monoclinic Br1 F2 Nd1 in P21/m was studied in r2SCAN+rVV10, where its density equals 5.88 g/cm3 and its formation energy with respect to competing phases equals 30 meV/atom.
Within r2SCAN+rVV10, calcium-ferrite-type CaGa2O4 in Pnma is found to have a density of 5.68 g/cm3, a formation energy with respect to competing phases of -22 meV/atom and a cohesive energy of the solid of 5.34 eV/atom.